DFT results

Within r²SCAN+rVV10 with HSE06 band edges, SrF$_{2}$(111) on a SrMg$_{2}$Sb$_{2}$(0001) substrate is found to have a valence offset (film less substrate) of -5.98 eV and a conduction offset (film less substrate) of 1.79 eV.

the In$_{0.125}$Ga$_{0.875}$As$_{0.125}$Sb$_{0.875}$–In$_{0.125}$Al$_{0.25}$Ga$_{0.625}$As$_{0.125}$Sb$_{0.875}$ heterointerface grown on GaSb(001) was studied in HSE06 + SOC, where its electron barrier from the first layer into the second equals 0.248 eV, its hole barrier from the first layer into the second equals 0.119 eV, its calculated first layer's gap equals 0.404 eV and its calculated second layer's gap equals 0.771 eV.

PbI$_{2}$(0001) [4H polytype]/Te$_{4}$O$_{9}$(0001) was studied in r²SCAN+rVV10, where its work of separation equals 0.223 J/m², its shortest distance across equals 3.47 Å and its interface dipole equals 0.0160 eV.

Within r2SCAN, the Ca$_{3}$Au/Al$_{2}$O$_{3}$ interface (remark: a learned potential made the glass) is found to have a work function of the parted electrode of 2.76 eV.

Within r²SCAN+rVV10 with HSE06 band edges, the Cu$_{3}$Sn(001)/BaZrO$_{3}$(100) contact (remark: this method failed a lab check: a barrier's change between two metals on one substrate) is found to have an electron barrier of 1.28 eV and a hole barrier of 3.40 eV.

monoclinic MoTe$_{2}$(001)/Li$_{2}$Te(110), lattice match 2 was studied in r²SCAN+rVV10 (remark: this method failed a lab check: work of separation), where its work of separation equals 0.267 J/m².

Within r2SCAN, NiTa2N3 (space group P63/mcm) is found to have a bulk modulus of 313 GPa.

Within r²SCAN+rVV10 with HSE06 band edges, the Al(111)/MgBr$_{2}$(0001) contact (remark: this method failed a lab check: a barrier's change between two metals on one substrate) is found to have an electron barrier of 1.47 eV and a hole barrier of 3.99 eV.

Within r²SCAN+rVV10, Nb3 Si1 Te6 (space group Pnma, No. 62) (remark: the magnetic order is undecided) is found to have a magnetic moment of 0.04 μB/atom.

Within r²SCAN+rVV10, the CaWO$_{4}$(001) (scheelite structure)–Ni(001) interface is found to have a spacing of 1.64 Å.

Fm-3m BaTe(100) on Pnma Sr2Si(100) was studied in r²SCAN+rVV10 with HSE06 band edges, where its valence offset (film less substrate) equals -1.68 eV and its conduction offset (film less substrate) equals -0.426 eV.

Fm-3m Cu(110) on R-3m TlBiS2(0001) was studied in r²SCAN+rVV10, where its shortest distance across equals 2.58 Å and its interface dipole equals 0.783 eV.